When gaseous PtF6 (name: platinum hexafluoride) is calculated with binary-encounter-Bethe (BEB) theory on G0W0 levels//ωB97X-D3(BJ) (remark: not checked against measurements), the electron-impact ionization rate coefficient (Maxwellian electrons, kT = 2 eV) is 2.7e-17 m³/s, the electron-impact ionization rate coefficient (Maxwellian electrons, kT = 3 eV) is 4.8e-16 m³/s, the electron-impact ionization rate coefficient (Maxwellian electrons, kT = 5 eV) is 5.7e-15 m³/s and the electron-impact ionization rate coefficient (Maxwellian electrons, kT = 10 eV) is 4.7e-14 m³/s.
When the Au interstitial in ordered Ga0.125Al0.875N (Cm) (atomically ordered alloy) is calculated with HSE06 hybrid DFT (remark: this charge state isn't settled), the distance from the Au atom to its nearest neighbour, N (charge +2) is 1.90 Å.
We ran PBE0-D3(BJ)/SMD//B3LYP-D4 with no outer waters on the aqueous conversion of [Mo(H3SiO4)(OH)3(H2O)] (trigonal bipyramidal, triplet, ligand bound by 1 O, protonated at O ×3) to [MoO(H3SiO4)(OH)(H2O)3] (octahedral, singlet, ligand bound by 1 O, protonated at O ×3) (balanced by liquid water; ligand, in any protonation state: silicate) (remark: not checked against measurements) and found that its standard Gibbs energy change at 25 °C is 59.5 kJ/mol.
We ran r2SCAN meta-GGA on an Ga atom dissolved interstitially in amorphous Ta50C25N25 (seeded in the largest open-volume sites and relaxed, site-averaged) (remark: a learned potential made the glass) and found that its Bader charge of Ga (at the easiest hop's saddle) is 0.12 e, its Bader volume of Ga (at the easiest hop's saddle) is 14.9 Å³, its magnetic moment of Ga (at the easiest hop's saddle) is 0 μB and its distance from Ga to its nearest atom (at the easiest hop's saddle) is 2.12 Å.